Simulation summary

With DFT-PBEsol, we obtain for CsRbTeBr6 [F-43m] a formation energy per atom of -1.3 eV per atom.